DFT (r2SCAN) run on Ba2CoO4 [Pnma], neutral O_{i}, 28 atoms per supercell (remark: not the ground state) finished: largest atomic shift in the host crystal = 0.679 Å
rev-vdW-DF2 run on MoSeTe [P6_3mc], neutral Se_{i}, 24 atoms per supercell finished: largest atomic shift in the host crystal = 0.369 Å
PBE+D3(BJ) run on In3GaTeSe3 [P3m1], neutral Ga_{i}, 32 atoms per supercell finished: largest atomic shift in the host crystal = 0.191 Å
DFT (PBE) run on paratellurite (TeO2), neutral H_{i}, 24 atoms per supercell finished: largest atomic shift in the host crystal = 0.312 Å
DFT (PBEsol) run on GaAlNP [P3m1], neutral Al_{i}, 36 atoms per supercell finished: largest atomic shift in the host crystal = 0.853 Å
DFT (PBE) run on CuAu-I ordered In0.5Ga0.5As [P-4m2], neutral Li_{i}, 32 atoms per supercell finished: largest atomic shift in the host crystal = 0.060 Å
r2SCAN+D3(BJ) run on In6Se5S [P1], neutral Li_{i}, 36 atoms per supercell finished: largest atomic shift in the host crystal = 0.253 Å
PBE+D3(BJ) run on Hf2SSe3 [P3m1], neutral S interstitial, under -2% of biaxial strain in the (0001) plane, 24-atom cell finished: largest atomic shift in the host crystal = 1.036 Å
DFT (r2SCAN) run on Cu2O [Pn-3m], neutral Li_{i}, 24 atoms per supercell finished: largest atomic shift in the host crystal = 0.889 Å
DFT (PBE) run on CuPt-ordered GaP0.5As0.5, neutral As_{i}, 28 atoms per supercell finished: largest atomic shift in the host crystal = 1.081 Å
DFT (PBE) run on CdHfO3 [R32], neutral Cd_{i}, 30 atoms per supercell finished: largest atomic shift in the host crystal = 1.347 Å
PBE+D3(BJ) run on ordered Sb2Se1.5Te1.5 [P-1], neutral Sb_{i}, 30 atoms per supercell finished: largest atomic shift in the host crystal = 1.214 Å
DFT (r2SCAN) run on PbCl2-type ThO2, neutral Li_{i}, 24 atoms per supercell finished: largest atomic shift in the host crystal = 0.294 Å
DFT (PBEsol) run on BaSi2 [P6/mmm], neutral Si_{i}, 36 atoms per supercell finished: largest atomic shift in the host crystal = 0.418 Å
PBE+D3(BJ) run on beta-InSe [P6_3/mmc], neutral Se_{i}, biaxial ε∥ = -4.5% on (0001), 32 atoms/cell finished: largest atomic shift in the host crystal = 1.025 Å
DFT (r2SCAN) run on MgCdGa2Al2O8 [Imm2], neutral Li_{i}, 28 atoms per supercell finished: largest atomic shift in the host crystal = 1.271 Å